compound & symmetry & case & functional & remark & result \\
\hline
hydroxylated (101) surface of α-cristobalite SiO$_{2}$, 4.9 OH nm⁻², all single silanols & - & reaction O-H* + SbI3 → O-SbI2* + HI (first ligand exchange), 1.63 nm² surface cell & transition-state theory on HSE06-D3(BJ)//r²SCAN+rVV10 & r2SCAN+rVV10 missed its lab check on barriers; a higher saddle may lie on the way; the products lie above the transition state & log10(rate/s⁻¹) per free site from the gas at 1 Torr, 200 °C 0.4; log10(rate/s⁻¹) per free site from the gas at 1 Torr, 300 °C 0.2; log10(rate/s⁻¹) per free site from the gas at 1 Torr, 400 °C 0.1; log10 of the rate coefficient in s⁻¹ for crossing the barrier out of the adsorbed state at 100 °C 0.4; log10 of the rate coefficient in s⁻¹ for crossing the barrier out of the adsorbed state at 200 °C 2.9; log10 of the rate coefficient in s⁻¹ for crossing the barrier out of the adsorbed state at 300 °C 4.4 \\
the second transition state in the aqueous cleavage of the Y-O bond of YCl2(H2O)-OY(OH)2(H2O) (a cluster model of Y2O3) by HCl & - & 3 further explicit waters, etchant at 1 mol/L, its parts already together, a path on which the metal first binds the new group; at this point: Y-O breaks & ωB97M-V/SMD//B3LYP-D4 & - & Wiberg bond index of the Y–O bond to the leaving group 0.09; IAO partial charge of the central Y 1.16 e; leaving O atom charge (IAO) -0.84 e \\
Ta$_{3}$B$_{4}$ & Immm & monocrystalline with (101) top facet, current flow along [010], zero surface specularity & r²SCAN + a Boltzmann size-effect model & not checked against measurements; its bulk resistivity comes from a calculation that missed its lab check & ρ(295 K) of a square wire, w = h = 5 nm 35.8 micro-ohm cm; ρ(295 K) of a square wire, w = h = 10 nm 22.7 micro-ohm cm; ρ(295 K) of a square wire, w = h = 20 nm 16.0 micro-ohm cm \\
bare Co(0001) substrate & - & ordered monolayer of the alcohol C12H26O (R-OH → RO* + ½ H2, R = dodecyl), coverage 3.81 molecules nm⁻², 1 per surface cell & r²SCAN+rVV10 on rev-vdW-DF2 geometries & not checked against measurements; uncertain by about 0.2 μB & change in slab spin moment due to the molecular overlayer (ferromagnetic state) 0.4 μB per molecule \\
W(110)/monoclinic HfO$_{2}$(010)/W(110) with an excess of 5.6 O atoms nm⁻² & - & W atom (bonded to 2 O at 1.96 to 2.19 Å and 8 W at 2.71 to 3.31 Å; bonded to the added O; in the electrode's outer plane) at interstitial O (1.3 Å outside the electrode's outer plane) in a stack & r2SCAN & one small model of the interface & ground-state Bader charge of W 0.73 e \\
polar orthorhombic Hf$_{0.25}$Zr$_{0.75}$O$_{2}$ (space group 29) with cation-site Gd at 6.25% and compensating O vacancies on 1.56% of the O sublattice & - & fully relaxed, one Zr$_{23}$Hf$_{7}$Gd$_{2}$O$_{63}$ special quasirandom structure (SQS), single-domain, x_1 along the long axis and x_3 along P, with P referenced to fluorite & HSE06 & not checked against measurements & piezoelectric strain coefficient d$_{33}$ -1.6 pm/V; piezoelectric strain coefficient d$_{31}$ -3.6 pm/V; piezoelectric strain coefficient d$_{32}$ -2.5 pm/V; piezoelectric strain coefficient d$_{15}$ -3.8 pm/V; piezoelectric strain coefficient d$_{24}$ 6.8 pm/V; effective thin-film piezoelectric constant d33,f, clamped in plane, along c -3.39 pm/V \\
a-GaZnO (Ga:Zn = 2:1) & - & Zn atom (bonded to 4 O; 3.36 Å from the defect) at interstitial H (charge -1; as H on metal; nearest metals Ga at 1.6 Å, Zn at 1.8 Å, Ga at 3.0 Å, Ga at 3.1 Å and Ga at 3.2 Å) & HSE06 on r²SCAN geometries & such values missed their lab check; a learned potential made the glass; usually not the lowest form at this charge; includes a lasting rearrangement of the glass & electric quadrupole interaction constant C_Q(⁶⁷Zn) 19.6 MHz \\
ZnInGaO$_{4}$ (indium gallium zinc oxide) & R3m & Ti$_{In}$ defect, ordered approximant, net defect charge +1 e, 1×10²⁶ defects/m³, e-ph scattering omitted & r²SCAN + T-matrix and Boltzmann transport & this method missed its lab check on dopants that give free carriers; the defect's scattering is probably a little low; the real, disordered material conducts heat much less well & phonon thermal conductivity parallel to the c-axis at T = 300 K 16.0 W m-1 K-1 \\
a-GaZnO (Ga:Zn = 1:1) & - & Zn atom (bonded to 4 O at 1.89 to 2.04 Å), defect-free quenched configuration #4 & r2SCAN & such values missed their lab check; a learned potential made the glass & electric quadrupole interaction constant C_Q(⁶⁷Zn) 13.5 MHz; electric-field-gradient (EFG) asymmetry η 0.45 \\
the reaction Si3H8* → SiH3SiHSiH3* + H* on Ni-terminated δ-Ni2Si(100) (axes b < a < c) precovered with 13.4 Si per nm² & - & 1.05 nm² cell & optB88-vdW//rev-vdW-DF2 & not checked against measurements; the surface itself rearranges & ΔE of reaction with adsorbates at infinite separation -1.30 eV \\
ZnS (wurtzite), Mg content 33.3% of cation sites & - & fully relaxed, single Zn$_{32}$Mg$_{16}$S$_{48}$ SQS & HSE06 & not checked against measurements & ε$_{⊥}$(0) relative to c at fixed strain 7.51; static dielectric tensor component ε$_{33}$ at fixed strain 8.01; electronic dielectric constant in the basal plane 4.59; high-frequency dielectric constant parallel to the c axis 4.67 \\
the reaction Zr(N(CH3)2)3(Cp)* → Zr(cyclo[CCHCHCHCH])(N(CH3)2)3* + H* on Si-terminated ZrSi2(021) (axes c < a < b) & - & - & harmonic transition-state theory on r²SCAN+rVV10//rev-vdW-DF2 & the same calculation in rev-vdW-DF2 missed its lab check on barriers & 200 °C forward rate constant, log10(k/s⁻¹) 6.6; 300 °C forward rate constant, log10(k/s⁻¹) 7.3; 400 °C forward rate constant, log10(k/s⁻¹) 7.9; log10 of the reverse rate constant in s⁻¹ at 300 °C, per site at unit coverages -2.5; log10 of the fraction of gas-phase collisions with the surface that lead to reaction at 300 °C -0.8 \\
excess Pt atom in non-crystalline Si$_{2}$N$_{2}$O & - & most stable site in each amorphous cell, cell-averaged & r²SCAN+rVV10 on r²SCAN geometries & not checked against measurements; a learned potential made the glass; the guest binds to a flaw of the glass in some cells; inside a band & (+/2+) defect level above the top of the valence band -0.22 eV \\
Si vacancy near the interface of a HfO$_{2}$/SiO$_{2}$ stack on Si(001) & - & 3.0 Å inside the Si from Si/SiO$_{2}$ interface 1 (top (001) face of Si), site with 4 bonds to Si & HSE06 & one site in one model; a nearby site is lower; a lower state of another sort isn't counted; not converged with the cell's size; this method missed its lab check & defect effective U parameter centered on charge state 0 0.52 eV; defect effective U parameter centered on charge state -1 0.33 eV \\
interstitial F in amorphous In-Ga-Zn oxide (In:Ga:Zn = 3:2:1) & - & at a site where it rests at charge -1 as a fluoride ion, with F bonded to In at 2.16 Å, In at 2.26 Å, Fermi level at the conduction band minimum, against ½F2 & DD-PBE0 & a learned potential made the glass; not checked against measurements; one site in one model & charged-state formation energy (q = -1) -3.58 eV \\
hydroxylated monoclinic HfO2(001), with 7.6 bridging OH per nm² & - & band of the O-H stretch of weakly hydrogen-bonded OH bonded to two Hf (one mode per cell) at the reacting site before the step O-H* + O-MoO2Cl* → (O)2MoO2* + HCl (earlier: MoO2Cl2 binds at O-H and loses Cl as HCl), 1.1 nm² cell & rev-vdW-DF2 & - & mean bond distance of the stretching bonds 0.975 Å \\
otherwise H-covered InN(0001) & - & reaction SiH2Cl2(g) + NH2* → NH(SiH2Cl)* + HCl(g) (exchange with a surface group; the two bonds swap partners) at a surface In atom, H on three top atoms in four, a neighbouring In bears H, 1.30 nm² cell & HSE06-D3(BJ)//r²SCAN+rVV10 & not checked against measurements; the surface rearranged as it relaxed & ΔE$_{ads}$ before reaction (negative if bound) -0.81 eV; reaction energy ΔE, separated reactants → separated products -0.15 eV; E$_{rxn}$ with the gaseous product still adsorbed, relative to the separated reactants -0.33 eV; product desorption energy 0.18 eV \\
gaseous PCl2(NHtBu) & - & name: (tert-butylamino)dichlorophosphine & CCSD(T)//ωB97X-D3(BJ) & not checked against measurements & first vertical ionization energy 9.47 eV; electron affinity (adiabatic, anion in loosely held pieces) 1.11 eV; vertical photodetachment energy of the anion (loosely associated fragments) 3.91 eV \\
Si (silicon) & Fd$\bar{3}$m & Ag on Si's site at the Lomer edge dislocation, Burgers vector 1/2⟨110⟩, line along ⟨110⟩, glide plane (001), core structure: 5/7 ring, one defect per 15.4 Å of line & HSE06 on r²SCAN geometries & not checked against measurements; the crystal between the cell's cores is strongly sheared & -1/-2 charge-state transition energy in the bulk crystal, away from the dislocation, referenced to the bulk valence band edge 1.13 eV \\
polar orthorhombic Hf$_{0.75}$Zr$_{0.25}$O$_{2}$ (space group 29) with cation-site Ga at 12.5% and compensating O vacancies on 3.12% of the O sublattice & - & stress-free, one SQS (Hf$_{21}$Zr$_{7}$Ga$_{4}$O$_{62}$), homogeneous switching, polar layers become spacers and spacers become polar & r2SCAN & the same calculation in r2SCAN+rVV10 missed its lab check; real films switch at far lower fields & intrinsic coercive field from the maximum slope of the switching path, forward 16.7 MV/cm; intrinsic E$_{c}$ from the steepest slope of the path (backward) 5.3 MV/cm \\
h-boron nitride & P6$_{3}$/mmc & Al$_{B}$–C$_{B}$ complex, charge state 0, C1 symmetry, experimental lattice parameters & RPBE & - & average distance between the defect C atom and 2 neighboring N atoms 1.382 Å \\
pristine α-Al$_{2}$O$_{3}$(1$\bar{1}$02) & - & etch step CHF3(g) → CHF2 (on 1 Al and 1 O) + F (on 1 Al) (CHF3 breaking its C-F bond), 1.22 nm² surface cell & r²SCAN+rVV10 & - & scissile F–C bond length in the transition structure 2.13 Å; lower bound on the imaginary frequency of the transition state 246 cm-1 \\
ligand-exchange reaction [VO(C$_{2}$H$_{5}$NO$_{2}$)(OH)$_{2}$(H$_{2}$O)$_{2}$]⁺ + C$_{2}$H$_{5}$NO$_{2}$ → [VO$_{2}$(C$_{2}$H$_{5}$NO$_{2}$)$_{2}$(H$_{2}$O)]⁺ + 2 H$_{2}$O in aqueous solution & - & ligand, in any protonation state: glycinate & ωB97M-V/SMD//B3LYP-D4 with 12 explicit outer waters & not checked against measurements, and ωB97M-V/SMD's mean absolute error on binding constants is 2.5 log units & log K$_{eq}$ at 25 °C 2.4; standard-state reaction Gibbs free energy (25 °C) -13.8 kJ mol⁻¹ \\
zincblende Si$_{0.5}$Ge$_{0.5}$ & - & Ir$_{Si}$ defect, an ordered alloy, charge -1, atom: Si with 4 Ge at 2.39 to 2.40 Å, 4.1 Å from the defect & HSE06 ΔSCF on r²SCAN geometries & such values missed their lab check; metastable, as the same atoms form a lower defect; the ground state's spin is unsure; one k-point can split like atoms by about 0.3 eV; the frozen core may make Si's shifts 10 to 20% too large & Si 2p XPS chemical shift relative to the defect-free host -0.46 eV \\